Computed values

We ran transition-state theory on r²SCAN+rVV10 on TiI4 adsorbed on a full inhibitor layer of butanethiol (bound by BuSH → C4H9S* + ½ H2; 5.6 per nm²), less one molecule per cell, on bare TiN(100) (1.78 nm² cell) (remark: not checked against measurements; the reference layer relaxed to a lower form; with estimated vibrations) and found that its decadic logarithm of the molecular desorption rate constant in s⁻¹ at 250 °C is 13.0. We ran r²SCAN+rVV10 on tetrakis(ethylmethylamido)hafnium adsorbed on a-HfO2 surface covered with fluorine at 6.7 atoms/nm² (slab cell with a surface area of 1.19 nm²) (remark: crowded by its periodic images; one patch of a glass that a learned potential made; the slab has a lower form) and found that its shortest hafnium–fluorine distance, from the molecule to the surface is 2.26 Å, its shortest nitrogen–hafnium distance, from the molecule to the surface is 2.37 Å, its Δd_max(Hf–N)/d0 upon adsorption is 10 % and its net Bader charge of the adsorbed molecule is 0.19 e. We ran ωB97M-V//r²SCAN+rVV10 on the reaction O-H* + Ni(dmap)2 → O-Ni(dmap)* + Hdmap (Ni(dmap)2 = bis(1-dimethylamino-2-propoxo)nickel) on amorphous SiO2 with 4.1 OH per nm² (1.45 nm² cell) (remark: r2SCAN+rVV10 missed its lab check on barriers; a spin crossing wasn't calculated; a structure isn't fully relaxed; an unconfirmed saddle; its electronic state is in doubt; one patch of a glass that a learned potential made; the path was followed in a higher electronic state; the slab has a lower form) and found that its Ea from the adsorbed state is 0.33 eV and its ETS relative to the separated reactants is -1.63 eV.